Computed values

When the Hf₃CoGa₃ (001) surface (#12) (12.4 Å thick film) is calculated with r2SCAN meta-GGA, the γ_surf is 2.1 J/m2.
We ran r2SCAN+SOC on the IrPt₄Pd₃ (100) surface (#139) (9.7 Å thick film) (remark: doubtful: it includes the strain energy of another functional's geometry) and found that its γ_surf is 2.1 J/m2.
When the Ag₂SiTe₃ (010) surface (#14) (7.3 Å thick film) is calculated with r2SCAN meta-GGA, the γ_surf is 0.2 J/m2.
When the MgZr₂Mo (110) surface (#123) (4.8 Å thick film) is calculated with DFT-LDA (remark: doubtful: it includes the strain energy of another functional's geometry), the γ_surf is 1.7 J/m2.
When the UCoAl (101̄0) surface (#189) (5.6 Å thick film) is calculated with SevenNet-l3i5 (machine-learned potential), the γ_surf is 1.7 J/m2.
We ran HSE06 hybrid DFT on the (010) surface of Hf3ZrC2N2 (C2/m) (8.1 Å film) (remark: doubtful: it includes the strain energy of another functional's geometry) and found that its γ_surf is 3.4 J/m2.
We ran HSE06 hybrid DFT on the AcLaS₄ (010) surface (#8) (10.3 Å thick film) and found that its γ_surf is 0.6 J/m2.
When the cubic palladium diselenide (001) surface (12.5 Å thick film) is calculated with DFT (PBEsol), the γ_surf is 0.3 J/m2.
We ran DFT (PBEsol) on the Ni3Sn-type Ni₃In (101̄0) surface (13.7 Å thick film) and found that its γ_surf is 1.5 J/m2.
When the MgZnIn (112̄0) surface (#187) (6.9 Å thick film) is calculated with PET-OMat-S (machine-learned potential), the γ_surf is 0.5 J/m2.
When the UPb₂ (100) surface (#65) (6.7 Å thick film) is calculated with HSE06 hybrid DFT (remark: doubtful: it includes the strain energy of another functional's geometry), the γ_surf is 1.2 J/m2.
We ran r2SCAN+D3(BJ)+SOC on the NbAuAl (112̄0) surface (#187) (6.6 Å thick film) (remark: doubtful: it includes the strain energy of another functional's geometry) and found that its γ_surf is 2.2 J/m2.
We ran MS-PBEl on the ZrAu (101) surface (#129) (12.2 Å thick film) (remark: doubtful: it includes the strain energy of another functional's geometry) and found that its γ_surf is 1.9 J/m2.
When the Ag₂SnSe₃ (010) surface (#36) (3.7 Å thick film) is calculated with PET-OMat-S (machine-learned potential), the γ_surf is 0.2 J/m2.
We ran r2SCAN meta-GGA on the (100) facet of MgC₂ (magnesium acetylide) (#136) (3.9 Å thick film) and found that its γ_surf is 1.1 J/m2.
When the Mg₃ZnO₄ (100) surface (#44) (8.7 Å thick film) is calculated with vdW-DF-C09 (remark: doubtful: it includes the strain energy of another functional's geometry), the γ_surf is 1.5 J/m2.
We ran HSE06 hybrid DFT on the RhNiCu₂ (010) surface (#12) (7.7 Å thick film) (remark: doubtful: it includes the strain energy of another functional's geometry) and found that its γ_surf is 1.1 J/m2.
We ran r2SCAN+rVV10 on the Pd₈AuSn₂ (110) surface (#12) (7.8 Å thick film) and found that its γ_surf is 1.8 J/m2.
We ran CHGNet 0.3.0 (machine-learned potential) on the In₂NAs (110) surface (#26) (16.9 Å thick film) and found that its γ_surf is 0.2 J/m2.
When the ScInAlN₃ (010) surface (#15) (14.0 Å thick film) is calculated with PET-OMat-S (machine-learned potential), the γ_surf is 1.9 J/m2.
When the PuRh₃ (111) surface (#221) (9.1 Å thick film) is calculated with HSE03 (remark: doubtful: it includes the strain energy of another functional's geometry), the γ_surf is 1.4 J/m2.
We ran rMS-RPBEl on the (11-20) surface of NaZr2AsTe2 (R-3m) (5.9 Å film) (remark: doubtful: it includes the strain energy of another functional's geometry) and found that its γ_surf is 0.7 J/m2.
We ran PET-OMAD-S (machine-learned potential) on the CaCu₂Al (101̄0) surface (#194) (10.9 Å thick film) and found that its γ_surf is 1.3 J/m2.
When the GaAl₃N₂P₂ (112̄0) surface (#156) (7.0 Å thick film) is calculated with r2SCAN meta-GGA, the γ_surf is 0.5 J/m2.
We ran BEEF-vdW on the Sr₂NiCu (112̄0) surface (#160) (4.2 Å thick film) (remark: doubtful: it includes the strain energy of another functional's geometry) and found that its γ_surf is 0.6 J/m2.
When the (110) surface of TaNbWMo (P4mm) (6.8 Å film) is calculated with MACE-MPA-0 (machine-learned potential), the γ_surf is 2.8 J/m2.
We ran r2SCAN meta-GGA on the LiTlSe₂ (110) surface (#122) (4.2 Å thick film) and found that its γ_surf is 0.3 J/m2.
We ran DFT (PBEsol) on the CaTlSbCl₆ (112̄0) surface (#149) (14.0 Å thick film) and found that its γ_surf is 0.2 J/m2.
When the (001) surface of α-CsReO4 (I41/amd) (7.3 Å film) is calculated with TPSS (remark: doubtful: it includes the strain energy of another functional's geometry), the γ_surf is 0.1 J/m2.
When the CsRbCaCl₄ (100) surface (#107) (13.3 Å thick film) is calculated with DFT (PBEsol), the γ_surf is 0.2 J/m2.
When the Mo₃InS₃ (0001) surface (#176) (4.4 Å thick film) is calculated with r2SCAN meta-GGA, the γ_surf is 0.9 J/m2.
We ran PBEsol+D3 on the GaBiO₄ (010) surface (#65) (10.1 Å thick film) (remark: doubtful: it includes the strain energy of another functional's geometry) and found that its γ_surf is 1.0 J/m2.